{"formula": "rhombohedral AsFO", "sg": "R-3m, #166", "xc": "DD-r2SCANH", "computed VBM–CBM gap [eV]": 5.28}
{"formula": "monoclinic Ge2Ru", "sg": "C2/m, #12", "case": "uniaxially strained by -1% along [100]", "xc": "BLYP", "near-Fermi-level density of states (DOS, window half-width ≈ 0.2 eV) [states/eV per atom]": 0.370, "E_strain [meV atom⁻¹]": 1.176, "σ_uniaxial (tensile > 0) [GPa]": -1.941}
{"formula": "GaSnSb", "sg": "P-3m1", "case": "+3% uniaxial strain along [1-100], other dimensions held", "xc": "LDA", "computed VBM–CBM gap [eV]": 0.00}
{"formula": "rhombohedral Ga2O3", "sg": "R3m, #160", "case": "under biaxial strain of -0.5% in the (0001) plane", "xc": "r2SCAN", "strain component in the direction normal to (0001) [%]": 0.309}
{"formula": "orthorhombic As4SbY5", "sg": "Immm, #71", "xc": "SevenNet-0 (machine-learned potential)", "average volume per atom [Å³ per atom]": 26.0}
{"formula": "rhombohedral As5BGa4", "sg": "R3m, #160", "case": "uniaxially strained by -1% along [11-20]", "xc": "PBEsol", "average volume per atom [Å³ per atom]": 20.7}
{"formula": "monoclinic BiK2S4Y", "sg": "P2/m, #10", "xc": "AM05", "computed VBM–CBM gap [eV]": 2.13}
{"formula": "trigonal C2NaPtRb", "sg": "P3m1, #156", "xc": "HSE06", "average volume per atom [Å³ per atom]": 23.5}
{"formula": "tetragonal ILi4N", "sg": "P4/nmm, #129", "xc": "r2SCAN+D3(BJ)", "remark": "without LO-TO splitting", "highest optical phonon frequency at Γ [1/cm]": 729}
{"formula": "rhombohedral HfSe6Sn2", "sg": "R-3, #148", "xc": "rev-vdW-DF2", "near-Fermi-level density of states (DOS, window half-width ≈ 0.2 eV) [states/eV per atom]": 0.256}
{"formula": "orthorhombic PdPtScY", "sg": "Amm2, #38", "xc": "optB88-vdW", "near-Fermi-level density of states (DOS, window half-width ≈ 0.2 eV) [states/eV per atom]": 0.696, "average band velocity magnitude at EF [10⁵ m/s]": 4.107}
{"formula": "orthorhombic Cd2O3Zn", "sg": "Cmc21, #36", "xc": "SevenNet-0+D3(BJ) (machine-learned potential)", "incompressibility [GPa]": 112}
{"formula": "tetragonal CoMnSi4", "sg": "P4/mmm, #123", "xc": "HSE06", "net spin moment [μB per atom]": 0.26}
{"formula": "hexagonal CaClNSr", "sg": "P63mc, #186", "xc": "r2SCAN+D4", "static dielectric constant": 12.9}
{"formula": "tetragonal CuHg2InSe4", "sg": "I-4, #82", "xc": "r2SCAN", "wavenumber of the lowest-lying optical phonon at the Brillouin zone centre (negative if imaginary) [1/cm]": 27.81}
{"formula": "orthorhombic AgHSe", "sg": "Aem2, #39", "case": "under biaxial strain of +1% in the (100) plane", "xc": "r2SCAN+rVV10", "E_strain [meV atom⁻¹]": 0.361, "mean in-plane normal stress in the tension-positive convention [GPa]": 0.280}